First-principles data

With OFR2, we obtain for hexagonal AuZnIn$_{2}$ in #194 a mean density of states in a window of roughly ±0.2 eV centred on E$_{F}$ of 0.349 states/eV per atom.